First-principles data

[r²SCAN+U] CrFO₄S (C2/c): C44 = 34.6 GPa, C55 = 103 GPa, C66 = 50.6 GPa, C15 = -68.0 GPa, C25 = 9.1 GPa, C35 = 10.0 GPa